CaDy₂Ta₂WN₆ (C222₁, No. 20) by DFT-r2SCAN -> lattice thermal conductivity along a at 300 K by the Boltzmann equation in r2SCAN 28.54 W/(m K), lattice thermal conductivity along b at 300 K by the Boltzmann equation in r2SCAN 29.82 W/(m K), lattice thermal conductivity along c at 300 K by the Boltzmann equation in r2SCAN 21.84 W/(m K), free path beyond which half of the heat is carried at 300 K by the Boltzmann equation in r2SCAN 123.1 nm, mean lattice thermal conductivity with one isotope of each element at 300 K by the Boltzmann equation in r2SCAN 28.07 W/(m K), share of the heat-carrying phonons' scattering that is by four-phonon collisions at 300 K by the Boltzmann equation in r2SCAN 3.9 %
KNaCaSiS4 (I212121) by DFT-r2SCAN -> lattice thermal conductivity along a at 300 K by the Boltzmann equation in r2SCAN 1.35 W/(m K), lattice thermal conductivity along b at 300 K by the Boltzmann equation in r2SCAN 1.61 W/(m K), lattice thermal conductivity along c at 300 K by the Boltzmann equation in r2SCAN 1.50 W/(m K), free path beyond which half of the heat is carried at 300 K by the Boltzmann equation in r2SCAN 13.1 nm, mean lattice thermal conductivity with one isotope of each element at 300 K by the Boltzmann equation in r2SCAN 1.51 W/(m K), share of the heat-carrying phonons' scattering that is by four-phonon collisions at 300 K by the Boltzmann equation in r2SCAN 8.6 %
IrPTe (Pbca, No. 61) by DFT-r2SCAN -> lattice thermal conductivity along a at 300 K by the Boltzmann equation in r2SCAN 27.49 W/(m K), lattice thermal conductivity along b at 300 K by the Boltzmann equation in r2SCAN 29.72 W/(m K), lattice thermal conductivity along c at 300 K by the Boltzmann equation in r2SCAN 17.05 W/(m K), free path beyond which half of the heat is carried at 300 K by the Boltzmann equation in r2SCAN 119.5 nm, mean lattice thermal conductivity with one isotope of each element at 300 K by the Boltzmann equation in r2SCAN 26.63 W/(m K), share of the heat-carrying phonons' scattering that is by four-phonon collisions at 300 K by the Boltzmann equation in r2SCAN 4.7 %
Li2LuYFe2H12 (P3m1) by DFT-r2SCAN -> lattice thermal conductivity along a at 300 K by the Boltzmann equation in r2SCAN 7.22 W/(m K), lattice thermal conductivity along b at 300 K by the Boltzmann equation in r2SCAN 7.22 W/(m K), lattice thermal conductivity along c at 300 K by the Boltzmann equation in r2SCAN 5.43 W/(m K), free path beyond which half of the heat is carried at 300 K by the Boltzmann equation in r2SCAN 44.7 nm, mean lattice thermal conductivity with one isotope of each element at 300 K by the Boltzmann equation in r2SCAN 6.64 W/(m K), share of the heat-carrying phonons' scattering that is by four-phonon collisions at 300 K by the Boltzmann equation in r2SCAN 6.0 %
Au₇InGa₃Rh₃O₁₄ (P3̄, No. 147) by DFT-r2SCAN -> lattice thermal conductivity along a at 300 K by the Boltzmann equation in r2SCAN 11.02 W/(m K), lattice thermal conductivity along b at 300 K by the Boltzmann equation in r2SCAN 11.02 W/(m K), lattice thermal conductivity along c at 300 K by the Boltzmann equation in r2SCAN 17.42 W/(m K), free path beyond which half of the heat is carried at 300 K by the Boltzmann equation in r2SCAN 108.4 nm, mean lattice thermal conductivity with one isotope of each element at 300 K by the Boltzmann equation in r2SCAN 13.18 W/(m K), share of the heat-carrying phonons' scattering that is by four-phonon collisions at 300 K by the Boltzmann equation in r2SCAN 15.9 %
SrNb₂O₄ (Pbcm, No. 57) by DFT-r2SCAN -> lattice thermal conductivity along a at 300 K by the Boltzmann equation in r2SCAN 28.88 W/(m K), lattice thermal conductivity along b at 300 K by the Boltzmann equation in r2SCAN 8.73 W/(m K), lattice thermal conductivity along c at 300 K by the Boltzmann equation in r2SCAN 25.36 W/(m K), free path beyond which half of the heat is carried at 300 K by the Boltzmann equation in r2SCAN 34.7 nm, mean lattice thermal conductivity with one isotope of each element at 300 K by the Boltzmann equation in r2SCAN 21.36 W/(m K), share of the heat-carrying phonons' scattering that is by four-phonon collisions at 300 K by the Boltzmann equation in r2SCAN 2.8 %
Sn3Te2Se (Cm) by r2SCAN+rVV10 -> lattice thermal conductivity along a at 300 K by the Boltzmann equation in r2SCAN 1.17 W/(m K), lattice thermal conductivity along b at 300 K by the Boltzmann equation in r2SCAN 1.39 W/(m K), lattice thermal conductivity along c at 300 K by the Boltzmann equation in r2SCAN 1.28 W/(m K), free path beyond which half of the heat is carried at 300 K by the Boltzmann equation in r2SCAN 4.9 nm, mean lattice thermal conductivity with one isotope of each element at 300 K by the Boltzmann equation in r2SCAN 1.29 W/(m K), share of the heat-carrying phonons' scattering that is by four-phonon collisions at 300 K by the Boltzmann equation in r2SCAN 18.3 %
ordered Mg₀.₅Zn₀.₅Cl₂ (P2₁/c, No. 14) by DFT-r2SCAN -> lattice thermal conductivity along a at 300 K by the Boltzmann equation in r2SCAN 1.18 W/(m K), lattice thermal conductivity along b at 300 K by the Boltzmann equation in r2SCAN 0.64 W/(m K), lattice thermal conductivity along c at 300 K by the Boltzmann equation in r2SCAN 1.12 W/(m K), free path beyond which half of the heat is carried at 300 K by the Boltzmann equation in r2SCAN 17.9 nm, mean lattice thermal conductivity with one isotope of each element at 300 K by the Boltzmann equation in r2SCAN 0.99 W/(m K), share of the heat-carrying phonons' scattering that is by four-phonon collisions at 300 K by the Boltzmann equation in r2SCAN 15.0 %